{"formula": "Al3PAs2", "sg": "Imm2", "case": "ε = +2% along [010], all other strain components zero", "xc": "GFN1-xTB (tight binding)", "E_strain [meV atom⁻¹]": 3.022, "axial stress under uniaxial loading (tensile positive) [GPa]": 2.200}
{"formula": "Hf4Co7Ge6", "sg": "Im-3m", "case": "+3% shear strain between [110] and [001]", "xc": "SevenNet-l3i5 (machine-learned potential)", "E_strain [meV atom⁻¹]": 2.312, "stress in shear [GPa]": 1.742}
{"formula": "CsAgO", "sg": "I4/mmm", "case": "-0.75% uniaxial strain along [100]", "xc": "GGA-PBEsol", "E_strain [meV atom⁻¹]": 0.184, "axial stress under uniaxial loading (tensile positive) [GPa]": -0.234}
{"formula": "Sc2InGaO6 (scandium indium gallium oxide)", "sg": "R3", "case": "under +4.5% shear between [0001] and [11-20]", "xc": "GGA-PBEsol", "E_strain [meV atom⁻¹]": 5.494, "stress in shear [GPa]": 3.446}
{"formula": "GaAlSb2 (gallium aluminum antimonide)", "sg": "P3m1", "case": "(10-10)-plane biaxial strain: -1%", "xc": "PET-OMAD-S (machine-learned potential)", "E_strain [meV atom⁻¹]": 1.788, "average in-plane stress (tensile positive) [GPa]": -1.002}
{"formula": "Ga2AlAs3", "sg": "Imm2", "case": "+1.6% uniaxial strain along [010], other dimensions held", "xc": "GGA-PBEsol", "E_strain [meV atom⁻¹]": 2.345, "axial stress under uniaxial loading (tensile positive) [GPa]": 2.052}
{"formula": "TaP", "sg": "I41md", "case": "-0.8% uniaxial strain along [100]", "xc": "PET-OMAD-S (machine-learned potential)", "E_strain [meV atom⁻¹]": 0.674, "axial stress under uniaxial loading (tensile positive) [GPa]": -1.804}
{"formula": "Ge2SiC", "sg": "P-4m2", "case": "(100)-plane biaxial strain: -2%", "xc": "PET-MAD-S 1.6 (machine-learned potential)", "E_strain [meV atom⁻¹]": 9.953, "average in-plane stress (tensile positive) [GPa]": -4.958}